Calculated properties

DD-PBE0 on HSE06 geometries predicts that Si on Al's site next to a vacancy of O in theta-Al2O3 (C2/m) (charge 0, spin 1/2, on the Al site with 4 O at a mean 1.77 Å and the O site with 3 Al at a mean 1.79 Å, about C1 symmetry, nucleus: Al with 5 O at 1.87 to 2.04 Å, with the most spin) (remark: the isotropic part lacks core polarization) has a ²⁷Al Fermi contact coupling A_iso of 540 MHz and a ²⁷Al anisotropic hyperfine constant b (A∥ = a + 2b) of 23.4 MHz.
hybrid DFT (HSE06) predicts that a S–vacancy defect pair (S_As–V_As) in ZB gallium(III) arsenide (net magnetization 1 μB (q = +1), 0 μB (q = 0)) (remark: one charge is never the lowest (negative U); such energies were too low in their lab check) has a vertical luminescence energy for conduction-band electron capture, initial defect charge +1 of 0.64 eV and a vertical photoionisation energy for hole release from charge state +1 of 0.71 eV.